Simulation summary

Within DFT (PBEsol), Ga2InNPAs in P1, No. 1 is found to have a bulk modulus K of 88 GPa.
alpha-platinic oxide in P63mc, No. 186 (-2% biaxial strain in the (0001) plane) was studied in rev-vdW-DF2, where its mean atomic volume equals 11.8 A^3/atom.
Ga2Si4O11 in P-1, No. 2 was studied in rVV10, where its mean atomic volume equals 13.9 A^3/atom.
PbCdSSe in P3m1, No. 156 was studied in r²SCAN+rVV10, where its reciprocal of the direction-averaged inverse hole effective mass equals 1.017 m0.
RuRh in Pmmn was studied in HISS, where its calculated band gap equals 0.00 eV.
Li4Rb2KCsTe4 in I4mm, No. 107 was studied in evGW0@r²SCAN, where its calculated band gap equals 4.01 eV.
Within MACE-MPA-0 (machine-learned potential), InGa5B2Sb8 in R3m is found to have a mean atomic volume of 27.6 A^3/atom.
ZnCdMg2Te4 in Pmm2, No. 25 (+2.25% shear strain between [010] and [100]) was studied in DFT (r2SCAN), where its lowest Γ-point phonon frequency excluding acoustic modes (imaginary reported as negative) equals 36.75 1/cm, its average ε_∞ equals 6.177 and its directionally averaged long-wavelength refractive index equals 2.485.
Co4Pt in Immm (on the lattice of Co4Ni) was studied in DFT (r2SCAN) (remark: without LO-TO splitting), where its highest optical phonon frequency at Γ equals 309 1/cm.
Within MACE-MPA-0 (machine-learned potential), Pt2ZrMgSr in I-4m2, No. 119 (remark: without LO-TO splitting) is found to have a highest optical phonon frequency at Γ of 262 1/cm.
Ca2SrO3 in Immm, No. 71 was studied in r²SCAN+D4, where its electron band mass equals 0.41 m0.
BiBa4AsO8 in Cmmm, No. 65 (+1.5% uniaxial strain along [100], other dimensions held) was studied in r²SCAN+D3(BJ)+SOC, where its strain energy equals 1.956 meV per atom and its σ_uniaxial (tensile > 0) equals 2.473 GPa.
Ag2KCs3Sb2 in Pm, No. 6 was studied in hybrid DFT (HSE06), where its highest zone-center phonon frequency of the computed cell equals 183.8 1/cm and its K2AgSb–Cs2AgSb mixing energy (Cmcm endmembers as reference) equals 10.31 meV per atom.
Within DFT (r2SCAN), InCu2Sr2Si in P4mm, No. 99 (on the lattice of Sr2Ir2InSi) is found to have a mean nearest-neighbour distance of 2.714 Å and an average Cu-site bond length (2 nearest neighbors) of 2.410 Å.
Within AM05, BaV2O6 (barium metavanadate) in C2/m, No. 12 (remark: doubtful: it relaxed to a cell whose proportions differ from the given one's by over 8%) is found to have a calculated smallest direct gap of 2.915 eV.
Within DFT (r2SCAN), B2Ga2Al3As7 in R3m is found to have a lattice constant a of 3.842 Å, a c lattice constant of 66.64 Å, a calculated density of 4.481 g/cc and a mean nearest-neighbour distance of 2.293 Å.